DFT results

| crystal | case | functional | shortest bond length from Pb to ammonia [Å] | longest bond length from Pb to ammonia [Å] | Pb–O distance to the aqua ligand [Å] |
|---|---|---|---|---|---|
| aqueous [Pb(NH3)3(H2O)2]²⁺ | roughly square pyramidal, singlet | B3LYP-D4/C-PCM with no outer waters | 2.475 | 2.534 | 2.815 |